| crystal | space group | method | threshold energy hν for an absorption coefficient of 5 per μm (insulator, DMFT) [eV] | fraction of incident solar energy absorbed by the 200 nm insulating layer in DMFT [%] | DMFT absorption coefficient at 633 nm [per μm] | reflectivity at 633 nm (DMFT) [%] | PM-state gap in the DMFT optical-response calculation [eV] |
|---|---|---|---|---|---|---|---|
| NiSb2O4 | P42/mbc | r2SCAN+DMFT at 600 K with no U on the anions | 3.1 | 7 | 0.0 | 16 | 2.5 |